Simulation summary

Task: estimate the r2SCAN-L result for HfMnIrRh (No. 216).
Answer: net magnetic moment μ 1.22 μB/atom